At the r2SCAN level, CaHg5Zn2 (Immm) shows an α_sol (flat surface) of 26 %, a plasmonic FOM (−Re ε/Im ε) at 532 nm of 0.88, a reflectance at 532 nm of 70 %, a visible light transmittance of a film 10 nm thick of 21 % and a reflectivity difference ΔR between polarisations at λ = 532 nm of 16 points. According to r2SCAN, D022 NbPd3 (I4/mmm) has an α_sol (flat surface) of 43 %, a plasmonic FOM (−Re ε/Im ε) at 633 nm of 0.00, a reflectance at 633 nm of 56 %, a visible light transmittance of a film 10 nm thick of 14 %, a reflectivity difference ΔR between polarisations at λ = 633 nm of 1 points and an ω_p,mid/ω_p,max (principal values) of 1. At the r2SCAN level, BaPdGe (P213) shows an α_sol (flat surface) of 50 %, a plasmonic FOM (−Re ε/Im ε) at 633 nm of 0.00, a reflectance at 633 nm of 48 %, a visible light transmittance of a film 10 nm thick of 26 %, a reflectivity difference ΔR between polarisations at λ = 633 nm of 0 points and an ω_p,mid/ω_p,max (principal values) of 1. According to r2SCAN, Sc₃TaC₂ (R3̄m) has an α_sol (flat surface) of 53 %, a plasmonic FOM (−Re ε/Im ε) at 633 nm of 0.00, a reflectance at 633 nm of 47 %, a visible light transmittance of a film 10 nm thick of 38 %, a reflectivity difference ΔR between polarisations at λ = 633 nm of 4 points and an ω_p,mid/ω_p,max (principal values) of 1. According to r2SCAN, BaPd₂P₂ (P4/mmm) has an α_sol (flat surface) of 54 %, a plasmonic FOM (−Re ε/Im ε) at 633 nm of 0.00, a reflectance at 633 nm of 32 %, a visible light transmittance of a film 10 nm thick of 52 % and a reflectivity difference ΔR between polarisations at λ = 633 nm of 11 points. At the r2SCAN+rVV10 level, Pd₂InTe (Fm3̄m) shows an α_sol (flat surface) of 44 %, a plasmonic FOM (−Re ε/Im ε) at 633 nm of 0.00, a reflectance at 633 nm of 40 %, a visible light transmittance of a film 10 nm thick of 26 % and a reflectivity difference ΔR between polarisations at λ = 633 nm of 0 points. According to r2SCAN, WCoP₂ (P6₃/mmc) has an α_sol (flat surface) of 50 %, a plasmonic FOM (−Re ε/Im ε) at 633 nm of 0.00 and a reflectance at 633 nm of 49 %. According to r2SCAN, YMg₂Ni (Cmcm) has an α_sol (flat surface) of 30 %, a plasmonic FOM (−Re ε/Im ε) at 633 nm of 0.73, a reflectance at 633 nm of 69 %, a visible light transmittance of a film 10 nm thick of 25 %, a reflectivity difference ΔR between polarisations at λ = 633 nm of 10 points and an imaginary part of the interband dielectric function averaged over 800–2500 nm of 49.1. At the r2SCAN level, Ni₂B (I4/mcm) shows an α_sol (flat surface) of 41 %, a plasmonic FOM (−Re ε/Im ε) at 633 nm of 0.00, a reflectance at 633 nm of 54 % and a visible light transmittance of a film 10 nm thick of 20 %. According to r2SCAN, LuPt (Pm3̄m) has an α_sol (flat surface) of 32 %, a plasmonic FOM (−Re ε/Im ε) at 633 nm of 1.19, a reflectance at 633 nm of 68 % and a visible light transmittance of a film 10 nm thick of 51 %. At the r2SCAN level, SrPtAl (Pnma) shows an α_sol (flat surface) of 40 %, a plasmonic FOM (−Re ε/Im ε) at 633 nm of 0.26, a reflectance at 633 nm of 52 %, a visible light transmittance of a film 10 nm thick of 32 %, a reflectivity difference ΔR between polarisations at λ = 633 nm of 4 points and an imaginary part of the interband dielectric function averaged over 800–2500 nm of 34.8. According to r2SCAN+rVV10, CaGaN (P4/nmm) has an α_sol (flat surface) of 53 % and a luminous transmittance T_lum at a film thickness of 20 nm of 41 %. According to r2SCAN, LuRh (Pm-3m) has an α_sol (flat surface) of 39 %, a plasmonic FOM (−Re ε/Im ε) at 633 nm of 0.60, a reflectance at 633 nm of 58 % and a visible light transmittance of a film 10 nm thick of 45 %. At the r2SCAN level, MgCu₄In (F4̄3m) shows an α_sol (flat surface) of 30 %, a plasmonic FOM (−Re ε/Im ε) at 633 nm of 0.05, a reflectance at 633 nm of 61 %, a visible light transmittance of a film 10 nm thick of 18 %, a reflectivity difference ΔR between polarisations at λ = 633 nm of 0 points and an ω_p,mid/ω_p,max (principal values) of 1. According to r2SCAN, Sc₂SnP (R3̄m) has an α_sol (flat surface) of 47 %, a plasmonic FOM (−Re ε/Im ε) at 633 nm of 0.00, a reflectance at 633 nm of 50 %, a visible light transmittance of a film 10 nm thick of 31 %, a reflectivity difference ΔR between polarisations at λ = 633 nm of 15 points and an ω_p,mid/ω_p,max (principal values) of 1. At the r2SCAN level, L10 PdZn (P4/mmm) shows an α_sol (flat surface) of 32 %, a plasmonic FOM (−Re ε/Im ε) at 633 nm of 0.63, a reflectance at 633 nm of 62 % and a visible light transmittance of a film 10 nm thick of 39 %.